Simulation summary

Hf3SSe5 in R3, sheet, 1 layer
functional: rSCAN
calculated smallest direct gap: 1.859 eV